Zr5Cd4 (P4/mmm)
functional: PBEsol
energy of formation: -0.12 eV/atom

Li2PuGe2 (I4/mmm)
functional: r2SCAN
energy of formation: -0.52 eV/atom

Mg11Al2O2(NH)2(CN2)9Cl2 (P-3m1)
functional: r2SCAN+rVV10
energy of formation: -1.03 eV/atom

ZrI3 (P63/mcm)
functional: r2SCAN+D3
energy of formation: -1.11 eV/atom
experiment: formation enthalpy -431 kJ/mol (hexagonal)